Simulation summary

orthorhombic Mg2OTe [Pmmn, orthorhombic], temperature: 300, mass of: Te, mass: 79.0 | Boltzmann equation in r²SCAN, with Te's mass set to 79 | share of the lattice thermal conductivity that is tunnelling between modes at 300 K by the Boltzmann equation in r2SCAN, with one element's mass changed: 7.15 % | share of the heat-carrying phonons' scattering that is by four-phonon collisions at 300 K by the Boltzmann equation in r2SCAN, with one element's mass changed: 14.0 % | free path beyond which half of the heat is carried at 300 K by the Boltzmann equation in r2SCAN, with one element's mass changed: 8.9 nm | lattice thermal conductivity along a at 300 K by the Boltzmann equation in r2SCAN, with one element's mass changed: 5.04 W/(m K) | lattice thermal conductivity along b at 300 K by the Boltzmann equation in r2SCAN, with one element's mass changed: 6.45 W/(m K) | lattice thermal conductivity along c at 300 K by the Boltzmann equation in r2SCAN, with one element's mass changed: 3.10 W/(m K)
chalcopyrite CdSnP2 [I-42d], temperature: 300, mass of: Cd, mass: 24.3 | Boltzmann equation in r²SCAN+rVV10, with Cd's mass set to 24.3 | share of the lattice thermal conductivity that is tunnelling between modes at 300 K by the Boltzmann equation in r2SCAN, with one element's mass changed: 0.74 % | share of the heat-carrying phonons' scattering that is by four-phonon collisions at 300 K by the Boltzmann equation in r2SCAN, with one element's mass changed: 12.5 % | free path beyond which half of the heat is carried at 300 K by the Boltzmann equation in r2SCAN, with one element's mass changed: 262.8 nm | lattice thermal conductivity along a at 300 K by the Boltzmann equation in r2SCAN, with one element's mass changed: 18.77 W/(m K) | lattice thermal conductivity along b at 300 K by the Boltzmann equation in r2SCAN, with one element's mass changed: 18.77 W/(m K) | lattice thermal conductivity along c at 300 K by the Boltzmann equation in r2SCAN, with one element's mass changed: 19.82 W/(m K)
tetragonal AgMg2GaSe4 [I-42m, tetragonal], temperature: 300, mass of: Ag, mass: 63.5 | Boltzmann equation in r²SCAN, with Ag's mass set to 63.5 | share of the lattice thermal conductivity that is tunnelling between modes at 300 K by the Boltzmann equation in r2SCAN, with one element's mass changed: 3.37 % | share of the heat-carrying phonons' scattering that is by four-phonon collisions at 300 K by the Boltzmann equation in r2SCAN, with one element's mass changed: 23.5 % | free path beyond which half of the heat is carried at 300 K by the Boltzmann equation in r2SCAN, with one element's mass changed: 62.3 nm | lattice thermal conductivity along a at 300 K by the Boltzmann equation in r2SCAN, with one element's mass changed: 3.18 W/(m K) | lattice thermal conductivity along b at 300 K by the Boltzmann equation in r2SCAN, with one element's mass changed: 3.18 W/(m K) | lattice thermal conductivity along c at 300 K by the Boltzmann equation in r2SCAN, with one element's mass changed: 3.21 W/(m K)
tetragonal Ga4GeSb2Te [I-42m, tetragonal], temperature: 300, mass of: Te, mass: 79.0 | Boltzmann equation in r²SCAN+rVV10, with Te's mass set to 79 | share of the lattice thermal conductivity that is tunnelling between modes at 300 K by the Boltzmann equation in r2SCAN, with one element's mass changed: 0.73 % | share of the heat-carrying phonons' scattering that is by four-phonon collisions at 300 K by the Boltzmann equation in r2SCAN, with one element's mass changed: 11.0 % | free path beyond which half of the heat is carried at 300 K by the Boltzmann equation in r2SCAN, with one element's mass changed: 132.4 nm | lattice thermal conductivity along a at 300 K by the Boltzmann equation in r2SCAN, with one element's mass changed: 13.52 W/(m K) | lattice thermal conductivity along b at 300 K by the Boltzmann equation in r2SCAN, with one element's mass changed: 13.52 W/(m K) | lattice thermal conductivity along c at 300 K by the Boltzmann equation in r2SCAN, with one element's mass changed: 12.07 W/(m K)
orthorhombic MgBe2Se3 [Cmc2_1, orthorhombic], temperature: 300, mass of: Mg, mass: 112.4 | Boltzmann equation in r²SCAN, with Mg's mass set to 112.4 | share of the lattice thermal conductivity that is tunnelling between modes at 300 K by the Boltzmann equation in r2SCAN, with one element's mass changed: 1.00 % | share of the heat-carrying phonons' scattering that is by four-phonon collisions at 300 K by the Boltzmann equation in r2SCAN, with one element's mass changed: 7.0 % | free path beyond which half of the heat is carried at 300 K by the Boltzmann equation in r2SCAN, with one element's mass changed: 275.7 nm | lattice thermal conductivity along a at 300 K by the Boltzmann equation in r2SCAN, with one element's mass changed: 10.26 W/(m K) | lattice thermal conductivity along b at 300 K by the Boltzmann equation in r2SCAN, with one element's mass changed: 12.06 W/(m K) | lattice thermal conductivity along c at 300 K by the Boltzmann equation in r2SCAN, with one element's mass changed: 11.59 W/(m K)
calcium-ferrite-type CaCo2O4, temperature: 300, mass of: Co, mass: 102.9 | Boltzmann equation in r²SCAN, with Co's mass set to 102.9 | share of the lattice thermal conductivity that is tunnelling between modes at 300 K by the Boltzmann equation in r2SCAN, with one element's mass changed: 1.04 % | share of the heat-carrying phonons' scattering that is by four-phonon collisions at 300 K by the Boltzmann equation in r2SCAN, with one element's mass changed: 2.9 % | free path beyond which half of the heat is carried at 300 K by the Boltzmann equation in r2SCAN, with one element's mass changed: 59.8 nm | lattice thermal conductivity along a at 300 K by the Boltzmann equation in r2SCAN, with one element's mass changed: 17.45 W/(m K) | lattice thermal conductivity along b at 300 K by the Boltzmann equation in r2SCAN, with one element's mass changed: 54.27 W/(m K) | lattice thermal conductivity along c at 300 K by the Boltzmann equation in r2SCAN, with one element's mass changed: 18.50 W/(m K)
trigonal Li2HfN2 [P-3m1, trigonal], temperature: 300, mass of: Li, mass: 1.0 | Boltzmann equation in r²SCAN, with Li's mass set to 1 | share of the lattice thermal conductivity that is tunnelling between modes at 300 K by the Boltzmann equation in r2SCAN, with one element's mass changed: 1.19 % | share of the heat-carrying phonons' scattering that is by four-phonon collisions at 300 K by the Boltzmann equation in r2SCAN, with one element's mass changed: 8.6 % | free path beyond which half of the heat is carried at 300 K by the Boltzmann equation in r2SCAN, with one element's mass changed: 68.8 nm | lattice thermal conductivity along a at 300 K by the Boltzmann equation in r2SCAN, with one element's mass changed: 23.88 W/(m K) | lattice thermal conductivity along b at 300 K by the Boltzmann equation in r2SCAN, with one element's mass changed: 23.88 W/(m K) | lattice thermal conductivity along c at 300 K by the Boltzmann equation in r2SCAN, with one element's mass changed: 10.67 W/(m K)
rhombohedral CaGa10O16 [R3m, rhombohedral], temperature: 300, mass of: Ga, mass: 27.0 | Boltzmann equation in r²SCAN, with Ga's mass set to 27 | share of the lattice thermal conductivity that is tunnelling between modes at 300 K by the Boltzmann equation in r2SCAN, with one element's mass changed: 21.64 % | share of the heat-carrying phonons' scattering that is by four-phonon collisions at 300 K by the Boltzmann equation in r2SCAN, with one element's mass changed: 6.1 % | free path beyond which half of the heat is carried at 300 K by the Boltzmann equation in r2SCAN, with one element's mass changed: 29.8 nm | lattice thermal conductivity along a at 300 K by the Boltzmann equation in r2SCAN, with one element's mass changed: 4.70 W/(m K) | lattice thermal conductivity along b at 300 K by the Boltzmann equation in r2SCAN, with one element's mass changed: 4.70 W/(m K) | lattice thermal conductivity along c at 300 K by the Boltzmann equation in r2SCAN, with one element's mass changed: 6.21 W/(m K)
tetragonal Cd2SnSiAs4 [I-4, tetragonal], temperature: 300, mass of: Cd, mass: 65.4 | Boltzmann equation in r²SCAN, with Cd's mass set to 65.4 | share of the lattice thermal conductivity that is tunnelling between modes at 300 K by the Boltzmann equation in r2SCAN, with one element's mass changed: 1.21 % | share of the heat-carrying phonons' scattering that is by four-phonon collisions at 300 K by the Boltzmann equation in r2SCAN, with one element's mass changed: 14.0 % | free path beyond which half of the heat is carried at 300 K by the Boltzmann equation in r2SCAN, with one element's mass changed: 153.5 nm | lattice thermal conductivity along a at 300 K by the Boltzmann equation in r2SCAN, with one element's mass changed: 8.03 W/(m K) | lattice thermal conductivity along b at 300 K by the Boltzmann equation in r2SCAN, with one element's mass changed: 8.03 W/(m K) | lattice thermal conductivity along c at 300 K by the Boltzmann equation in r2SCAN, with one element's mass changed: 7.27 W/(m K)
LuSe2 [C2/m], temperature: 300, mass of: Lu, mass: 45.0 | Boltzmann equation in r²SCAN, with Lu's mass set to 45 | share of the lattice thermal conductivity that is tunnelling between modes at 300 K by the Boltzmann equation in r2SCAN, with one element's mass changed: 2.44 % | share of the heat-carrying phonons' scattering that is by four-phonon collisions at 300 K by the Boltzmann equation in r2SCAN, with one element's mass changed: 11.2 % | free path beyond which half of the heat is carried at 300 K by the Boltzmann equation in r2SCAN, with one element's mass changed: 18.7 nm | lattice thermal conductivity along a at 300 K by the Boltzmann equation in r2SCAN, with one element's mass changed: 2.09 W/(m K) | lattice thermal conductivity along b at 300 K by the Boltzmann equation in r2SCAN, with one element's mass changed: 7.04 W/(m K) | lattice thermal conductivity along c at 300 K by the Boltzmann equation in r2SCAN, with one element's mass changed: 6.38 W/(m K)
trigonal CaPtTeO6 [P312, trigonal], temperature: 300, mass of: Pt, mass: 73.0 | Boltzmann equation in r²SCAN, with Pt's mass set to 73 | share of the lattice thermal conductivity that is tunnelling between modes at 300 K by the Boltzmann equation in r2SCAN, with one element's mass changed: 1.02 % | share of the heat-carrying phonons' scattering that is by four-phonon collisions at 300 K by the Boltzmann equation in r2SCAN, with one element's mass changed: 4.3 % | free path beyond which half of the heat is carried at 300 K by the Boltzmann equation in r2SCAN, with one element's mass changed: 46.0 nm | lattice thermal conductivity along a at 300 K by the Boltzmann equation in r2SCAN, with one element's mass changed: 18.06 W/(m K) | lattice thermal conductivity along b at 300 K by the Boltzmann equation in r2SCAN, with one element's mass changed: 18.06 W/(m K) | lattice thermal conductivity along c at 300 K by the Boltzmann equation in r2SCAN, with one element's mass changed: 5.82 W/(m K)
tetragonal BeAu2SiTe4 [I-4, tetragonal], temperature: 300, mass of: Au, mass: 107.9 | Boltzmann equation in r²SCAN+rVV10, with Au's mass set to 107.9 | share of the lattice thermal conductivity that is tunnelling between modes at 300 K by the Boltzmann equation in r2SCAN, with one element's mass changed: 20.51 % | share of the heat-carrying phonons' scattering that is by four-phonon collisions at 300 K by the Boltzmann equation in r2SCAN, with one element's mass changed: 29.5 % | free path beyond which half of the heat is carried at 300 K by the Boltzmann equation in r2SCAN, with one element's mass changed: 11.7 nm | lattice thermal conductivity along a at 300 K by the Boltzmann equation in r2SCAN, with one element's mass changed: 0.62 W/(m K) | lattice thermal conductivity along b at 300 K by the Boltzmann equation in r2SCAN, with one element's mass changed: 0.62 W/(m K) | lattice thermal conductivity along c at 300 K by the Boltzmann equation in r2SCAN, with one element's mass changed: 0.45 W/(m K)
rhombohedral Ca4PdO6 [R-3c, rhombohedral], temperature: 300, mass of: Ca, mass: 137.3 | Boltzmann equation in r²SCAN, with Ca's mass set to 137.3 | share of the lattice thermal conductivity that is tunnelling between modes at 300 K by the Boltzmann equation in r2SCAN, with one element's mass changed: 12.81 % | share of the heat-carrying phonons' scattering that is by four-phonon collisions at 300 K by the Boltzmann equation in r2SCAN, with one element's mass changed: 7.9 % | free path beyond which half of the heat is carried at 300 K by the Boltzmann equation in r2SCAN, with one element's mass changed: 18.5 nm | lattice thermal conductivity along a at 300 K by the Boltzmann equation in r2SCAN, with one element's mass changed: 2.54 W/(m K) | lattice thermal conductivity along b at 300 K by the Boltzmann equation in r2SCAN, with one element's mass changed: 2.54 W/(m K) | lattice thermal conductivity along c at 300 K by the Boltzmann equation in r2SCAN, with one element's mass changed: 3.72 W/(m K)
monoclinic Li4Ca3Si2N6 [C2/m, monoclinic], temperature: 300, mass of: Ca, mass: 10.0 | Boltzmann equation in r²SCAN, with Ca's mass set to 10 | share of the lattice thermal conductivity that is tunnelling between modes at 300 K by the Boltzmann equation in r2SCAN, with one element's mass changed: 10.00 % | share of the heat-carrying phonons' scattering that is by four-phonon collisions at 300 K by the Boltzmann equation in r2SCAN, with one element's mass changed: 11.0 % | free path beyond which half of the heat is carried at 300 K by the Boltzmann equation in r2SCAN, with one element's mass changed: 22.5 nm | lattice thermal conductivity along a at 300 K by the Boltzmann equation in r2SCAN, with one element's mass changed: 6.74 W/(m K) | lattice thermal conductivity along b at 300 K by the Boltzmann equation in r2SCAN, with one element's mass changed: 6.35 W/(m K) | lattice thermal conductivity along c at 300 K by the Boltzmann equation in r2SCAN, with one element's mass changed: 6.74 W/(m K)
FeSi-type OsSi, temperature: 300, grain: 50, mass of: Os, mass: 101.1 | Boltzmann equation in r²SCAN, with Os's mass set to 101.1 | share of the lattice thermal conductivity that is tunnelling between modes at 300 K by the Boltzmann equation in r2SCAN, with one element's mass changed: 0.60 % | share of the heat-carrying phonons' scattering that is by four-phonon collisions at 300 K by the Boltzmann equation in r2SCAN, with one element's mass changed: 4.0 % | free path beyond which half of the heat is carried at 300 K by the Boltzmann equation in r2SCAN, with one element's mass changed: 52.3 nm | lattice thermal conductivity along a at 300 K by the Boltzmann equation in r2SCAN, with one element's mass changed: 19.77 W/(m K) | lattice thermal conductivity along b at 300 K by the Boltzmann equation in r2SCAN, with one element's mass changed: 19.77 W/(m K) | lattice thermal conductivity along c at 300 K by the Boltzmann equation in r2SCAN, with one element's mass changed: 19.77 W/(m K)
half-Heusler LuNiSb [F-43m], temperature: 300, mass of: Ni, mass: 28.0 | Boltzmann equation in r²SCAN, with Ni's mass set to 28 | share of the lattice thermal conductivity that is tunnelling between modes at 300 K by the Boltzmann equation in r2SCAN, with one element's mass changed: 0.24 % | share of the heat-carrying phonons' scattering that is by four-phonon collisions at 300 K by the Boltzmann equation in r2SCAN, with one element's mass changed: 6.4 % | free path beyond which half of the heat is carried at 300 K by the Boltzmann equation in r2SCAN, with one element's mass changed: 108.9 nm | lattice thermal conductivity along a at 300 K by the Boltzmann equation in r2SCAN, with one element's mass changed: 18.91 W/(m K) | lattice thermal conductivity along b at 300 K by the Boltzmann equation in r2SCAN, with one element's mass changed: 18.91 W/(m K) | lattice thermal conductivity along c at 300 K by the Boltzmann equation in r2SCAN, with one element's mass changed: 18.91 W/(m K)